With optB88-vdW, we obtain for orthorhombic titanium selenide Ti3Se [#63] (remark: doubtful: it includes the strain energy of another functional's geometry) a ΔEf of -0.63 eV/atom. Calculations on trigonal K-Pb-Sn-Bi compound K2PbSnBi2 [#156] with optB86b-vdW yield a ΔEf of -0.27 eV/atom. Calculations on monoclinic Sr4S3O [#12] with r²SCAN+rVV10 yield a ΔEf of -2.45 eV/atom. With PET-MAD-S 1.6 (machine-learned potential), we obtain for trigonal rubidium lithium zinc fluoride RbLiZnF6 [#149] a ΔEf of -2.18 eV/atom. Calculations on SnGeBi2Se5 [R3m] with DFT-LDA yield a ΔEf of -0.27 eV/atom. Calculations on cubic BaSrLuBiO6 [#216] with SevenNet-l3i5+D3(BJ) (machine-learned potential) yield a ΔEf of -2.54 eV/atom. Calculations on TaVSn2 [Imm2] with hybrid DFT (HSE06) yield a ΔEf of -0.06 eV/atom. With r²SCAN+D4, we obtain for rhombohedral cadmium zinc oxide CdZn4O5 [#160] (remark: doubtful: it includes the strain energy of another functional's geometry) a ΔEf of -1.54 eV/atom. With DFT (PBEsol), we obtain for orthorhombic ZnSnAsSb [#24] a ΔEf of -0.06 eV/atom. Calculations on ZrCo3Al2 [P4/mmm] with hybrid DFT (HSE06) yield a ΔEf of -0.24 eV/atom. With PBEsol+D3(BJ), we obtain for cubic RbPN2 [#227] (remark: doubtful: it includes the strain energy of another functional's geometry) a ΔEf of -0.71 eV/atom. Calculations on tetragonal InGa4P2As3 [#119] with DFT-LDA (remark: doubtful: it includes the strain energy of another functional's geometry) yield a ΔEf of -0.31 eV/atom. Calculations on Zr2CrZn3 [R-3m] with DFT (PBEsol) yield a ΔEf of -0.15 eV/atom. With RPA@r²SCAN, we obtain for ScAlN2 [C2/m] a ΔEf of -1.63 eV/atom. Calculations on AcLaTl2S4 [P2/m] with hybrid DFT (HSE06) yield a ΔEf of -1.67 eV/atom. With DFT-LDA, we obtain for rhombohedral YInSTe [#160] a ΔEf of -1.25 eV/atom.